Simulation summary

At the r²SCAN+rVV10 level, BiPbAgSe3 (P3m1, trigonal) shows a static dielectric constant ε_0 of 69.8. According to HSE, CaB2S4 (R-3, rhombohedral) has a static dielectric constant ε_0 of 12.3. At the r²SCAN+D4 level, Cd2LiCl5 (P3m1, trigonal) shows a static dielectric constant ε_0 of 9.6. According to r²SCAN, lithium aluminum disulfide (I-42d, tetragonal) has a static dielectric constant ε_0 of 6.4. At the r²SCAN+rVV10 level, IrNaS2 (P-3m1, trigonal) shows a static dielectric constant ε_0 of 10.4. According to r²SCAN, Pb2CaF6 (I4/mmm, tetragonal) has a static dielectric constant ε_0 of 18.1. At the r²SCAN level, Re2SnO9 (C2/c, monoclinic) shows a static dielectric constant ε_0 of 7.2. According to r²SCAN+rVV10, GeSiAs2Se2 (Pnna, orthorhombic) has a static dielectric constant ε_0 of 10.1.